Computed values

crystal  system  method  remark  result
a free-standing (110) film of 6 cation layers cut from tetragonal (P42/nmc) ZrO2  indexed on a 3.6 × 3.6 × 5.2 Å cell, with 1 HCl taken up on each face per 26 Å² cell  HSE06 on r2SCAN+rVV10 geometries  not checked against measurements; the film left that phase as it relaxed, and what it became depends on the search  excess energy per surface area (mean of both faces, relative to the crystal and free HCl at 0 K) 0.161 J/m²; energy relative to the bulk monoclinic (P21/c) phase and free HCl at 0 K 139.8 meV per cation; energy change from the bare film (per HCl taken up, negative if favorable) -2.680 eV
a free-standing (001) film of 6 cation layers cut from tetragonal (P42/nmc) Hf0.5Zr0.5O2  indexed on a 3.6 × 3.6 × 5.2 Å cell, Hf and Zr in alternate planes, with 1 × (3 O replaced by 2 N) on each face per 26 Å² cell  one-shot HSE06 on r2SCAN+rVV10 orbitals and geometries  not checked against measurements; the film left that phase as it relaxed, and what it became depends on the search  excess energy per surface area (mean of both faces, relative to the crystal and free NH3 and H2O at 0 K) 4.255 J/m²; energy relative to the bulk monoclinic (P21/c) phase and free NH3 and H2O at 0 K 1260.2 meV per cation; energy change from the bare film (per 3 O replaced by 2 N, taking up NH3 and giving off H2O, negative if favorable) 4.732 eV
unsupported 8-cation-layer HfO2 (101) slab cleaved from the tetragonal P42/nmc phase  bare slab, lateral cell dimensions optimized, areas based on the original cut, indices in the 3.6 × 3.6 × 5.2 Å basis  one-shot HSE06 on r2SCAN+rVV10 orbitals and geometries  not checked against measurements; the film left that phase as it relaxed, and what it became depends on the search  excess energy per surface area (mean of both faces, relative to the crystal) 0.565 J/m²; energy relative to the bulk monoclinic (P21/c) phase 254.0 meV per cation